Calculated properties

[r²SCAN+rVV10] LuCd2Sn in P4/mmm: mean absorption cross section per unit volume of a small sphere in water at wavelengths from 700 to 1350 nm = 3.4 μm² per μm³, mean absorption cross section per unit volume of a small sphere in water at wavelengths from 400 to 700 nm = 14.7 μm² per μm³
[r2SCAN meta-GGA] BaAgO2 in P4_2/mmc: mean absorption cross section per unit volume of a small sphere in water at wavelengths from 700 to 1350 nm = 12.8 μm² per μm³, mean absorption cross section per unit volume of a small sphere in water at wavelengths from 400 to 700 nm = 21.6 μm² per μm³
[GGA-PBEsol] MgAuGa in P-62m, wavelength: 633, thickness: 10: mean absorption cross section per unit volume of a small sphere in water at wavelengths from 700 to 1350 nm = 3.4 μm² per μm³, average interband ε2 from 800 to 2500 nm = 57.0
[r2SCAN meta-GGA] Pd5Cd4Si in P4/mmm: mean absorption cross section per unit volume of a small sphere in water at wavelengths from 700 to 1350 nm = 4.2 μm² per μm³, mean absorption cross section per unit volume of a small sphere in water at wavelengths from 400 to 700 nm = 28.1 μm² per μm³
[r²SCAN+rVV10] CaMgCu in Pnma: mean absorption cross section per unit volume of a small sphere in water at wavelengths from 700 to 1350 nm = 3.5 μm² per μm³, mean absorption cross section per unit volume of a small sphere in water at wavelengths from 400 to 700 nm = 29.1 μm² per μm³
[r2SCAN meta-GGA] half-Heusler TiIrSn: mean absorption cross section per unit volume of a small sphere in water at wavelengths from 700 to 1350 nm = 2.9 μm² per μm³, mean absorption cross section per unit volume of a small sphere in water at wavelengths from 400 to 700 nm = 13.1 μm² per μm³
[r2SCAN meta-GGA] BaPt2Al2 in P4/nmm: mean absorption cross section per unit volume of a small sphere in water at wavelengths from 700 to 1350 nm = 4.7 μm² per μm³, mean absorption cross section per unit volume of a small sphere in water at wavelengths from 400 to 700 nm = 31.0 μm² per μm³
[r2SCAN meta-GGA] RhSi in Pm-3m: mean absorption cross section per unit volume of a small sphere in water at wavelengths from 700 to 1350 nm = 6.4 μm² per μm³, mean absorption cross section per unit volume of a small sphere in water at wavelengths from 400 to 700 nm = 21.4 μm² per μm³